Simulation summary

Formula & Case & Theory & Remark & Result \\
\hline
Ti(N(CH3)2)2Cl2 adsorbed on Si-terminated C54-TiSi2(111) precovered with 17.6 Si per nm² & 1.36 nm² cell & rev-vdW-DF2 & the surface itself rearranges; the layer rearranges into a lower form than its reference; the layer has a lower arrangement that the search missed; the search may have missed a lower arrangement of the layer & maximum Ti-N bond length within the adsorbate 1.89 Å; maximum C-N bond length within the adsorbate 1.46 Å; maximum Ti-Cl bond length within the adsorbate 2.27 Å \\
Ti(N(CH3)2)2 adsorbed on Si/Ti-terminated Ti5Si3(0001) & - & rev-vdW-DF2 & the program warned about an electronic state & maximum Ti-N bond length within the adsorbate 2.13 Å; maximum C-N bond length within the adsorbate 1.48 Å \\